Calculated properties

## AgCu3 (Pmmm), on the lattice of NiCu3
LDA results
density of states within about 0.2 eV of the Fermi energy: 0.270 states/eV per atom
average electron speed at the Fermi level: 10.17 10⁵ m/s

## PtRh3 (Cmmm), on the lattice of PtPd3
LDA results
density of states within about 0.2 eV of the Fermi energy: 1.583 states/eV per atom
average electron speed at the Fermi level: 3.919 10⁵ m/s

## CaPdGa2Si (Imm2)
mBEEF results
density of states within about 0.2 eV of the Fermi energy: 0.289 states/eV per atom

## Sr2LuWO6 (C2/m)
MS-B86bl results
density of states within about 0.2 eV of the Fermi energy: 0.362 states/eV per atom

## ZrTiTe4 (P2/m), -1% uniaxial strain along [001]
LDA results
remark: doubtful
density of states within about 0.2 eV of the Fermi energy: 0.379 states/eV per atom

## IrPt2Al2 (P-3m1)
HSE06 results
density of states within about 0.2 eV of the Fermi energy: 0.205 states/eV per atom
modulus of rigidity (Hill average): 91.48 GPa
VRH Young's modulus: 238.9 GPa
C11: 336.0 GPa
C12: 149.6 GPa
C13: 138.0 GPa

## Hf2ZnCu (P4/mmm)
WC results
density of states within about 0.2 eV of the Fermi energy: 1.027 states/eV per atom
average electron speed at the Fermi level: 2.332 10⁵ m/s

## MgAg4Zn2Ga (P4/mmm)
LDA results
density of states within about 0.2 eV of the Fermi energy: 0.253 states/eV per atom

## HfV3P2 (I4mm)
PBEsol results
density of states within about 0.2 eV of the Fermi energy: 0.799 states/eV per atom
modulus of rigidity (Hill average): 65.77 GPa
VRH Young's modulus: 177.9 GPa
C11: 229.4 GPa
C12: 209.7 GPa
C13: 142.0 GPa

## GaCuOS (R-3m)
PBEsol results
density of states within about 0.2 eV of the Fermi energy: 0.159 states/eV per atom

## Pb2FeWO6 (Fm-3m)
AM05 results
density of states within about 0.2 eV of the Fermi energy: 0.233 states/eV per atom
electron spin polarization in an energy window around E_F: -100 %
maximum site-projected spin moment: 3.683 Bohr magnetons

## TiCu3S4 (I-42m)
optB88-vdW results
density of states within about 0.2 eV of the Fermi energy: 0.916 states/eV per atom

## Nb4GaGeC2 (P-6m2)
r²SCAN results
density of states within about 0.2 eV of the Fermi energy: 0.369 states/eV per atom

## LaRuSi (P4/nmm)
SCAN results
density of states within about 0.2 eV of the Fermi energy: 0.699 states/eV per atom

## Ti3RhNi2 (P4/mmm)
r2SCAN+rVV10 results
density of states within about 0.2 eV of the Fermi energy: 1.158 states/eV per atom

## ZrAuGe2 (P4/nmm)
mBEEF results
remark: doubtful: the cell isn't fully relaxed
density of states within about 0.2 eV of the Fermi energy: 0.401 states/eV per atom